r2SCAN+D3(BJ) gives GaAl2AsSb2 in Imm2 (remark: doubtful: it includes the strain energy of another functional's geometry) a formation energy from the elements of -0.29 eV atom⁻¹.

revPBE gives the (11-20) facet of CuGaOS in P3m1 (6.9 Å thin film) (remark: doubtful) a N(E) within ~0.2 eV of E_F of 0.195 states/eV per atom.

PBE gives the (11-20) facet of ScVNO in R3m (6.0 Å thin film) (remark: doubtful) a calculated band gap of 0.00 eV.

PET-OMat-S (machine-learned potential) predicts that the (11-20) facet of SnSi3C2Ge2 in P3m1 (7.3 Å thin film) has a surface energy per unit area of 0.70 J/m².

r2SCAN predicts that a neutral In vacancy in InPS4 in I-4 (30-atom cell, from the pure elements) (remark: doubtful: it includes the strain energy of another functional's geometry) has an E_form of 4.64 eV.

MACE-MPA-0 (machine-learned potential) predicts that the (111) surface of FeSi2 in Fm-3m (9.3 Å film) has a surface energy per unit area of 1.17 J/m².

optB88-vdW gives Pt6LiPd3 in Pm a calculated band gap of 0.00 eV.

r2SCAN gives an indium dopant on a silicon site in β-MoSi2 in P6222 (1 of 18 replaced) a substitution energy E_sub of 1.95 eV.

HSE06@PBE predicts that the (1 0 0) facet of HfGeO4 in Cmmm (9.8 Å thin film) has an electron affinity (EA) of 6.76 eV.

LDA gives the (10-10) facet of Ca2NH in P-3m1 (15.0 Å thin film) an electron affinity (EA) of 1.60 eV.

LDA predicts that a phosphorus dopant on a germanium site in Si2CGe in P-4m2 (1 of 8 replaced) has a N(E) within ~0.4 eV of E_F of 0.176 states/eV per atom.

PBEsol predicts that a magnesium dopant on an aluminum site in Ga2AlP2As in P3m1 (1 of 4 replaced) has a substitution energy E_sub of 0.97 eV.